DFT (r2SCAN) gives rhombohedral Sr₃CaPtO₆ (R3̄c) a minimum Pt–O interatomic distance of 2.05 Å, a minimum Ca–O interatomic distance of 2.34 Å and a minimum Sr–O interatomic distance of 2.54 Å.

DFT (r2SCAN) gives Sc6BiSb2Se3 (C2/m) a minimum Sc–Se interatomic distance of 2.75 Å, a minimum Sc–Sb interatomic distance of 2.89 Å and a minimum Sc–Bi interatomic distance of 2.95 Å.

r2SCAN+U gives rhombohedral Cr₂O₃ (R3̄c) a minimum Cr–O interatomic distance of 1.97 Å.

DFT (r2SCAN) gives orthorhombic LaRuGa₄ (Pmma) a minimum Ru–Ga interatomic distance of 2.37 Å and a minimum La–Ru interatomic distance of 3.07 Å.

r2SCAN+rVV10 gives monoclinic C₃H₄N₆O₂ (P2₁/c) a minimum C–H interatomic distance of 1.09 Å, a minimum O–N interatomic distance of 1.23 Å, a minimum N–N interatomic distance of 1.30 Å and a minimum C–N interatomic distance of 1.32 Å.

DFT (r2SCAN) predicts that Li3Ce3MnSe8 (R-3m) has a minimum Mn–Se interatomic distance of 2.67 Å, a minimum Li–Se interatomic distance of 2.82 Å and a minimum Ce–Se interatomic distance of 2.91 Å.

r2SCAN+rVV10 predicts that monoclinic Ba₄RhNBr₂ (P2/m) has a minimum Ba–N interatomic distance of 2.76 Å, a minimum Ba–Rh interatomic distance of 2.96 Å and a minimum Ba–Br interatomic distance of 3.38 Å.

DFT (r2SCAN) predicts that orthorhombic BaSr₂Ag₄ (Immm) has a minimum Ag–Ag interatomic distance of 2.81 Å, a minimum Sr–Ag interatomic distance of 3.28 Å and a minimum Ba–Ag interatomic distance of 3.54 Å.

r2SCAN+rVV10 predicts that trigonal Pb₄AtBr₇ (P3m1) has a minimum Pb–Br interatomic distance of 3.04 Å and a minimum Pb–At interatomic distance of 3.29 Å.

DFT (r2SCAN) gives tetragonal VRh₂Pt (P4/mmm) a minimum Rh–Pt interatomic distance of 2.69 Å and a minimum V–Rh interatomic distance of 2.69 Å.

DFT (r2SCAN) gives Dion–Jacobson RbLaNb₂O₇ (Imma) a minimum Nb–O interatomic distance of 1.77 Å, a minimum La–O interatomic distance of 2.35 Å and a minimum Rb–O interatomic distance of 2.91 Å.

r2SCAN+rVV10 gives monoclinic Fr₂VSe₂S (C2/m) a minimum V–S interatomic distance of 2.23 Å, a minimum V–Se interatomic distance of 2.28 Å and a minimum Fr–Se interatomic distance of 3.63 Å.